Calculated properties

Task: estimate the DFT-PBE result for FeCo₂Ni (P4/mmm, #123).
Answer: density of states within about 0.2 eV of the Fermi level 0.924 states/eV per atom, spin polarisation near the Fermi level -47.98 % and largest spin moment on one atom 2.520 μB

Q: What does DFT-PBE give for Ag₂Cu₃AuSn₂ (Pm, #6) (under biaxial strain of -0.5% in the (001) plane)?
A: The density of states within about 0.2 eV of the Fermi level is 0.283 states/eV per atom, the energy relative to the unstrained cell is 0.369 meV/atom and the mean in-plane stress, positive in tension is -0.662 GPa.

Q: What does DFT-PBE give for C11b niobium disilicide ((001) plane strained biaxially by +1%, remaining dimensions unchanged)?
A: The density of states within about 0.2 eV of the Fermi level is 0.325 states/eV per atom, the mean Fermi velocity is 6.593 10⁵ m/s, the energy relative to the unstrained cell is 3.343 meV/atom and the mean in-plane stress, positive in tension is 3.673 GPa.

Q: What does SCAN give for ZrAg₂ (I4/mmm, #139)?
A: The density of states within about 0.2 eV of the Fermi level is 0.506 states/eV per atom and the mean Fermi velocity is 2.591 10⁵ m/s.

Task: estimate the DFT-PBEsol result for VPtSSe3 (P3m1) (+4.5% shear strain between [1-100] and [0001]).
Answer: density of states within about 0.2 eV of the Fermi level 0.462 states/eV per atom, spin polarisation near the Fermi level 76.94 % and largest spin moment on one atom 1.360 μB

Q: What does DFT-PBEsol give for LaAu₃SiAl (P2/m, #10) (keeping the LaAu₃GaAl lattice)?
A: The density of states within about 0.2 eV of the Fermi level is 0.380 states/eV per atom.

Q: What does r²SCAN+rVV10 give for IrPtO4 (P-3m1) (+0.8% biaxial strain in the (0001) plane)?
A: The density of states within about 0.2 eV of the Fermi level is 0.445 states/eV per atom, the energy relative to the unstrained cell is 2.197 meV/atom and the mean in-plane stress, positive in tension is 3.846 GPa.

Task: estimate the rSCAN result for WC-type tantalum arsenide (under biaxial strain of +3% in the (0001) plane).
Answer: density of states within about 0.2 eV of the Fermi level 0.162 states/eV per atom, mean Fermi velocity 3.891 10⁵ m/s, energy relative to the unstrained cell 24.48 meV/atom and mean in-plane stress, positive in tension 7.260 GPa

Task: estimate the DFT-PBEsol result for Hf₂TiSe₆ (P3̄m1, #164) (under biaxial strain of +2.4% in the (112̄0) plane) (remark: doubtful).
Answer: density of states within about 0.2 eV of the Fermi level 0.134 states/eV per atom

Task: estimate the DFT (LDA) result for ZrTe2 (P-3m1).
Answer: density of states within about 0.2 eV of the Fermi level 0.335 states/eV per atom and mean Fermi velocity 5.579 10⁵ m/s

Q: What does DFT-PBEsol give for TaSiC₂ (P6₃mc, #186) (under biaxial strain of +2.25% in the (0001) plane)?
A: The density of states within about 0.2 eV of the Fermi level is 0.340 states/eV per atom, the energy relative to the unstrained cell is 14.82 meV/atom and the mean in-plane stress, positive in tension is 9.013 GPa.

Q: What does PBE+D3 give for AgCuS2 (P21/c) (-1.2% biaxial strain in the (001) plane)?
A: The density of states within about 0.2 eV of the Fermi level is 0.396 states/eV per atom.